Li2S (space group P42/mnm) was studied in r2SCAN+rVV10, where its ρ equals 1.42 g/cm^3, its signed distance to the hull of all other phases (positive above) equals 122 meV atom⁻¹ and its E_coh per atom equals 3.50 eV atom⁻¹. In the lab, Li2S (Fm-3m) shows a cohesive energy of 3.59 eV per atom (heats of formation). In the lab, Li2S (cubic, Fm-3m) shows a density of 1.64 g/cm³ (298 K).
Ti8CO4 (space group P-4m2, no. 115) was studied in r2SCAN+rVV10, where its ρ equals 5.12 g/cm^3, its signed distance to the hull of all other phases (positive above) equals 106 meV atom⁻¹, its E_coh per atom equals 6.42 eV atom⁻¹ and its Fermi-level density of states equals 0.71 per eV per atom.